Calculated properties

With r²SCAN+rVV10, we obtain for one Pt atom on free-standing graphene with a Stone-Wales defect (transition state for permeation through the layer) (remark: the spin state depends on the k-mesh) a Hirshfeld moment of Pt of 0.40 μB and a net spin moment of 2 μB.